Simulation summary

PbBiO(AsO4) [C2/m, No. 12] was studied in r²SCAN shifted to the HSE06 gap, where its index of refraction at 589 nm for light polarized 50° from the c-axis equals 2.15, its refractive index n along [010] at λ = 589 nm equals 2.17 and its refractive index n at 28° from [100] (λ = 589 nm) equals 2.24. Within r²SCAN+rVV10 shifted to the HSE06 gap, RbCrP2Se2S5 [C2, No. 5] is found to have a real part of the refractive index for E ∥ c at 589 nm of 2.39, a refractive index n along [010] at λ = 589 nm of 2.51 and a refractive index at 589 nm normal to the bc plane of 2.62.